ZnNaHBr$_2$ (#47), at 5 GPa
functional: PBEsol
volume per atom: 17.5 Å^3/atom

SnInAu$_6$ (#123)
functional: LDA
remark: doubtful: it includes the strain energy of another functional's geometry
formation energy per atom: -0.05 eV/atom

MnBaO$_3$ (#160)
functional: PBE+U
maximum atom-resolved spin moment: 3.060 μB
expt.: MnBaO3 (hexagonal, P63/mmc): ordered moment = 3 μB (for Mn, 1.8 K)

V$_2$Hf$_2$GeSi (#99)
functional: r2SCAN
formation energy per atom: -0.74 eV/atom

CrNbTa$_2$N$_4$ (#156), (11-20)-plane biaxial strain: -2.25%
functional: PBE
relative change in the (11-20) interplanar spacing: 2.811 %

SnTiBa$_2$O$_6$ (#123), (001)-plane biaxial strain: +1.6%
functional: r2SCAN
volume per atom: 13.7 Å^3/atom

NbW3Se8 (Pmm2), -3% biaxial strain in the (010) plane
functional: LDA
remark: doubtful
average DOS within approximately ±0.4 eV of the Fermi level: 0.303 states/eV per atom

NbW3Ge2Si6 (Cm)
functional: PET-MAD-S 1.6 (machine-learned potential)
bulk modulus B: 181 GPa

V$_2$CoCuO$_7$ (#5)
functional: PBE+U
lattice parameter a: 7.759 Å
lattice constant b: 8.187 Å
c lattice constant: 10.27 Å
angle β between the conventional lattice vectors a and c: 109.8 °

ordered Ta$_{0.5}$Nb$_{0.5}$P (#25)
functional: SCAN
formation energy per atom: -1.00 eV/atom

ZnNiO$_2$ (#8)
functional: PBEsol
ρ: 5.760 g/cc
mean nearest-neighbor separation: 1.933 Å
lattice parameter a: 5.669 Å
lattice constant b: 3.264 Å
c lattice constant: 4.863 Å
angle β between the conventional lattice vectors a and c: 90.03 °

GaNbC$_2$ (#164)
functional: rev-vdW-DF2
average DOS within approximately ±0.2 eV of the Fermi level: 0.120 states/eV per atom